{"formula": "cubic Zr₇AlN₈", "sg": "Fm3̄m", "case": "v_{N}× defect", "xc": "r²SCAN with the RPA's correction", "RPA-corrected nitrogen vacancy formation energy [eV]": 3.38}
{"formula": "tetragonal HfK₄Te₄", "sg": "P4₂/nmc", "xc": "HSE06", "calculated direct band gap [eV]": 3.19}
{"formula": "orthorhombic BaCl₂O₆", "sg": "Fdd2", "xc": "HSE06", "HSE06 Fermi surface complexity factor for electrons": 2.3, "me* (HSE06, lightest direction) [m₀]": 2.34, "largest principal electron effective mass (HSE06) [m₀]": 14.69, "HSE06 minimum direct CB1–CB2 splitting near the CBM [eV]": 0.00, "assured electron Fermi-surface complexity factor Nv*K* at the HSE06 level": 2.3, "assured DOS mass md* for electrons from HSE06 [m₀]": 5.75}
{"formula": "orthorhombic Sn₃RbAs₃(0 0 1) slab", "sg": "Pnma", "xc": "r2SCAN", "remark": "on (001), C next to Rb, O to Rb and Sn", "dissociation barrier of adsorbed CO₂ (r2SCAN) [eV]": 1.24, "activation barrier Ea for dissociative adsorption of CO₂(g) calculated with the r2SCAN functional [eV]": 1, "DFT-r2SCAN energy of side-by-side CO₂ dissociation products [eV]": 0.69, "r2SCAN transition-state energy for CO₂ dissociation [eV]": 1.00}
{"formula": "monoclinic CdCu₂GeTe₂Se₂", "sg": "C2", "xc": "HSE06+D3", "heat of formation [eV per atom]": -0.3}
{"formula": "tetragonal In₇Ir₂Y(1 0 3) slab", "sg": "I4/mmm", "xc": "r²SCAN+rVV10", "E_vac − EF [eV]": 3.8}
{"formula": "LaNiAg", "sg": "Cmcm", "xc": "r2SCAN", "heat of formation [eV per atom]": -0.3}
{"formula": "Gd3Mo6SbO24", "sg": "P1", "xc": "r2SCAN", "shear modulus [GPa]": 29, "elastic modulus (E) [GPa]": 76}
{"formula": "BaZn", "sg": "Pm-3m", "case": "(321) surface", "xc": "r2SCAN", "surface energy γ [J/m2]": 0.4}
{"formula": "monoclinic Mo₅Nb₂Ti₅", "sg": "C2/m", "xc": "r2SCAN", "lowest E_f (antisite pair) [eV]": 0.10}
{"formula": "AuCd-type IrMo", "xc": "revTPSS", "crystal density [g/cm3]": 16.45, "Fermi-level density of states [per eV per atom]": 0.67}
{"formula": "monoclinic Ca₄GeN₄(1 0 0) slab", "sg": "P2₁/c", "xc": "r2SCAN", "surface energy γ [J/m2]": 1.2}